compound; space group; system; functional; density of electronic states g(E) within roughly 0.2 eV on either side of the Fermi level [states/eV per atom]; degree of spin polarisation around E_F [%]; maximum local spin moment [μB]; average in-plane stress (tensile positive) [GPa]
Sr2HfRuO6; P4/mmm; biaxially strained by +3% in the (110) plane, cell otherwise fixed; PBE; 0.243; -80.40; 1.416; 10.42